Computed values

CaMg4Ag2 (P42/mnm) by PET-OMAD-S (machine-learned potential) (remark: without LO-TO splitting) => ω_max(Γ) 300 1/cm
rhombohedral SrInB₂O₆ (R-3), Sn_In, 1 out of 4 by optPBE-vdW (remark: doubtful: it includes the strain energy of another functional's geometry) => ΔE_sub -1.8 eV
trigonal NaCu₄Se₄ (P-3m1) by DFT-r2SCAN => DOS near EF (about ±0.4 eV) 0.280 states/eV per atom
V₂W₅, (001) surface slab, thickness ≈ 14 Å, indexed as {310} in the underlying cubic cell, Ta substituted for the outermost W by SCAN+rVV10 => WF 3.8 eV
Ir₃Co, (100) surface slab, thickness ≈ 8 Å by DFT-PBEsol => a 3.745 angstrom, b 7.513 angstrom, mean nearest-neighbour distance 2.562 angstrom, thickness d from the bottommost to the topmost atom 5.505 angstrom
PbSnSSe (P21/m) by TPSS => calculated Eg (direct) 0.596 eV
NbW2MoS8 (Pmm2), neutral Nb interstitial, 24-atom cell by r2SCAN+D3(BJ) (remark: doubtful: the cells may differ in a second way, such as a distortion that only some of them made, so their differences needn't come from the stated change) => greatest distance moved by any host atom 0.970 angstrom
MnPd2O6 (P-31m), neutral Pd vacancy, 27-atom cell, from the pure elements by DFT-r2SCAN (remark: doubtful: it includes the strain energy of another functional's geometry) => E_f 5.1 eV
trigonal La₃Y₂LuO₉ (P3m1), V_La× (site 2 of 3), pure-element reservoirs, 30-atom supercell by DFT-PBEsol => E_f 11.3 eV
monoclinic HfTa₂Se₆ (C2/m), 2D form, 2L by optB88-vdW => WF 5.1 eV
hexagonal Fe₃Al₂Si (P6₃/mmc), V_Fe×, supercell of 36 atoms by DFT-HSE06 => DOS near EF (about ±0.4 eV) 0.291 states/eV per atom, spin polarization around the Fermi energy -21.74 %, net magnetic moment of the simulation cell (spin only) 35.68 Bohr magnetons, largest local spin magnetic moment μ_spin 2.504 Bohr magnetons
orthorhombic Na₂AuCoO₄ (Amm2), Cl_O (5-fold site), 1 out of 16 by DFT-HSE06 (remark: not the ground state) => calculated largest gap near EF 2.864 eV, calculated energy of the lowest unoccupied state relative to the highest occupied state 2.864 eV, net magnetic moment of the simulation cell (spin only) 9 Bohr magnetons, largest local spin magnetic moment μ_spin 2.566 Bohr magnetons
tetragonal Ti₄Fe(100) slab (I4/m), film thickness 10.6 Å by OFR2 => DOS near EF (about ±0.2 eV) 1.262 states/eV per atom
monoclinic ZrVMo₂N₄ (P2/m) by DFT-HSE06 => calculated energy gap 0.0 eV
rhombohedral NaAgTl₂F₆ (R3), Br_F (2-fold site), 1 out of 18 by DFT-HSE06 => ΔE_sub 1.7 eV
ScNi2P2 (P-3m1), neutral Ni vacancy, 30-atom cell by HSE12s => DOS near EF (about ±0.4 eV) 0.551 states/eV per atom
orthorhombic zinc diphosphide (Pna2₁) by DFT-HSE06 => median optical transition energy 5.435 eV
orthorhombic Gd₂ZrO₅(001) slab (Cmcm), film thickness 5.4 Å by HSEsol => EA 1.2 eV
monoclinic ordered Ga₀.₄Al₀.₆N(100) slab (C2/m), film thickness 9.8 Å by DFT-PBEsol => ionization energy 4.7 eV
tetragonal HfAuN(100) slab (I4/mmm), film thickness 3.9 Å by MACE-MPA-0 (machine-learned potential) => γ_surf 1.2 J/m²
Hf₂AlC MAX phase(10-10) slab (P6₃/mmc), film thickness 14.0 Å by DFT-HSE06 => DOS near EF (about ±0.2 eV) 0.331 states/eV per atom
cubic neptunium monoselenide(001) slab (Fm-3m), film thickness 11.4 Å by DFT-PBEsol => WF 3.1 eV
rhombohedral KVS₂O₈ (R-3), Vac_S×, supercell of 36 atoms by DFT-r2SCAN (remark: doubtful: the moment doesn't fit the electron count, so bands are partly filled on this k-mesh) => calculated largest gap near EF 1.061 eV, calculated energy of the lowest unoccupied state relative to the highest occupied state 0.000 eV
tetragonal LaAuCuGa₂(110) slab (P4/nmm), film thickness 8.7 Å by DFT-HSE06 (remark: doubtful) => DOS near EF (about ±0.2 eV) 0.384 states/eV per atom